DFT results

Formula & Theory & Remark & Result \\
\hline
surface reaction MoCl$_5$(ads) + B(ads) → MoCl$_4$(ads) + BCl(ads) on Mo(321) & harmonic transition-state theory on rev-vdW-DF2 & this method missed its lab check on barriers; the barrier may be far too high, as the path may not begin at the reactant's lowest pose; further bonds break past the saddle & log10 of the forward rate constant in s⁻¹ (200 °C, per site at unit coverages) -0.3; log10 of the forward rate constant in s⁻¹ (300 °C, per site at unit coverages) 2.0; log10 of the forward rate constant in s⁻¹ (400 °C, per site at unit coverages) 3.5; log10 of the backward rate constant in s⁻¹ (300 °C, per site at unit coverages) -2.4 \\
elementary step RuH(PF$_2$)(PF$_3$)* + * → RuH(PF$_2$)* + PF$_3$* on Ru(0001) & harmonic transition-state theory on r²SCAN+rVV10//rev-vdW-DF2 & the same calculation in rev-vdW-DF2 missed its lab check on barriers; an earlier saddle may be higher & log10 of the forward rate constant in s⁻¹ (200 °C) 8.9; log10 of the forward rate constant in s⁻¹ (300 °C) 9.6; log10 of the forward rate constant in s⁻¹ (400 °C) 10.1; log10 of the backward rate constant in s⁻¹ (300 °C, per site at unit coverages) 7.2 \\